Compound  Symmetry  Case  Method  Remark  Result
Ti5Ge3N  P63/mcm  -  DFT (PBEsol)  -  density of states within about 0.4 eV of the Fermi level 0.578 states/eV per atom
GaAl2N2As  P3m1  neutral N monovacancy (V(N)) (site 1 of 4), cell size N_atoms = 48  DFT-LDA  -  density of states within about 0.4 eV of the Fermi level 0.153 states/eV per atom
CsCl-type NpTe  -  -  DFT-LDA  -  density of states within about 0.4 eV of the Fermi level 3.128 states/eV per atom; spin polarisation near the Fermi level 84.57 %; largest spin moment on one atom 4.025 μB
WIrRh2  Amm2  Nb substituting for W (site 2 of 2), 1 in 8  DFT (PBEsol)  -  density of states within about 0.4 eV of the Fermi level 0.633 states/eV per atom
Pd-Sn-Bi compound Pd9Sn2Bi  P4/mmm  Al replacing Sn (Al(Sn)), 1 of 4 replaced  r2SCAN+SOC  doubtful: the average over energy may be far from the value at the Fermi level itself, and can even change the other way  density of states within about 0.4 eV of the Fermi level 0.293 states/eV per atom
VGa2O4  Imma  neutral O vacancy (next to 2 Ga and 2 V), 28-atom cell  HSE06 hybrid DFT  -  density of states within about 0.4 eV of the Fermi level 0.009 states/eV per atom; net spin moment of the cell 0.000 μB; largest spin moment on one atom 2.307 μB
pyrochlore iridate Y2Ir2O7  -  Cl replacing O (Cl(O)) (next to 2 Ir), 1 of 28 replaced  DFT (PBEsol)  -  density of states within about 0.4 eV of the Fermi level 0.416 states/eV per atom
In5GaN4As2  Cm  -  MS1  -  density of states within about 0.4 eV of the Fermi level 0.068 states/eV per atom